Simulation summary

At the PBEsol level, Cd3Sn2SeTe4 (I4mm) (remark: without LO-TO splitting) shows a top zone-centre optical mode of 151 cm⁻¹.

According to PET-OMat-S (machine-learned potential), HfTi3Mo2Pt2 (I4mm) (-1.2% biaxial strain in the (110) plane) has a min. optical phonon freq. at Γ (imag. as negative) of 62.41 cm⁻¹.